Simulation summary

AlSb (space group F-43m), in tension along [111], other stresses relaxed by r²SCAN => shortest Al-Sb distance (among the unstrained crystal's neighbours, at the highest stress) 2.7 Å, longest Al-Sb distance (among the unstrained crystal's neighbours, at the highest stress) 3.11 Å